Calculated properties

According to HSE06+D3, As2NiS4 [P2_1/c] has a calculated bandgap of 1.63 eV.